Task: estimate the SCAN+rVV10 result for Rh4Zn3Sn in I4/mmm.
Answer: volume per atom 13.8 Å3/atom

Task: estimate the PET-OMAD-S (machine-learned potential) result for cubic intermetallic Rh7Ag in Fm-3m.
Answer: formation enthalpy 0.15 eV/atom

Q: What does BEEF-vdW give for monoclinic ZrMo2Se4Te2 in Cm?
A: The DOS within ~0.2 eV of EF is 0.510 states/eV per atom.

Task: estimate the SevenNet-0 (machine-learned potential) result for rhombohedral intermetallic Sc4Ag2PdAl in R-3m.
Answer: elastic tensor component C44 8.50 GPa, νH 0.432, polycrystalline longitudinal elastic wave velocity vl 4.112 km s⁻¹, isotropic aggregate VS 1.424 km s⁻¹ and Debye temperature derived from elastic moduli 179.0 K

Task: estimate the SevenNet-0 (machine-learned potential) result for orthorhombic intermetallic CoPtAgCu in Pmm2.
Answer: formation enthalpy 0.10 eV/atom

Task: estimate the PBEsol result for monoclinic C2H6Cl2SO in P21 (remark: doubtful).
Answer: hole effective mass (harmonic mean over directions) 2.695 m₀

Q: What does LDA give for hexagonal SnO2 (tin oxide) in P63/mmc?
A: The computed direct band gap is 1.517 eV.
As measured, SnO2 (rutile, P42/mnm) has a band gap of 3.5 eV.

Q: What does HSE12s give for tetragonal intermetallic PdCu2Ag in P4/mmm?
A: The DOS within ~0.2 eV of EF is 0.211 states/eV per atom, the mean Fermi velocity ⟨vF⟩ is 10.56 10⁵ m/s, the G_Hill is 37.11 GPa, the Hill-averaged Young's modulus is 100.8 GPa, the elastic tensor component C11 is 170.6 GPa and the elastic tensor component C12 is 78.24 GPa.